Pt2BiSbAs2 (P2_1, no. 4); optPBE-vdW; volume: 22.1 A^3/atom
KBa2O6I (R-3, no. 148), +1.6% uniaxial strain along [11-20]; SevenNet-l3i5 (machine-learned potential); volume: 17.1 A^3/atom
Rb2LiSbF6 (Fm-3m, no. 225); PET-MAD-S 1.6+D3(BJ) (machine-learned potential); volume: 15.4 A^3/atom
Ta4Si3P (R-3m, no. 166); PET-MAD-S 1.6 (machine-learned potential); volume: 16.6 A^3/atom